Calculated properties

compound & case & method & remark & adsorption energy before reaction (negative if bound) [eV] & E_rxn, isolated reactants to isolated products [eV] & ΔE_rxn (separated reactants → adsorbed products, before desorption) [eV] & energy to desorb the gaseous product [eV] \\
\hline
Ge(111) with one Br on each top Ge atom & etch step (*Ge)3GeBr + HF(g) → (*Ge)3GeF + HBr(g) (HF replacing Br), 1.25 nm² slab cell & HSE06-D3(BJ)//r2SCAN+rVV10 & not checked against measurements & -0.17 & 0.72 & 0.40 & 0.32 \\